cubic O4Pb3Sr (space group Pm-3m) by PBEsol (remark: doubtful: the cell and its end members may not have kept one structure) → energy of mixing from SrO and PbO in the Fm-3m structure -31.62 meV/atom
tetragonal O2PbSr (space group P4/mmm) by r2SCAN → energy of mixing from SrO and PbO in the Fm-3m structure -43.63 meV/atom
cubic O4PbSr3 (space group Pm-3m) by RPA@r²SCAN (remark: doubtful: the cell and its end members may not have kept one structure) → energy of mixing from SrO and PbO in the Fm-3m structure -30.95 meV/atom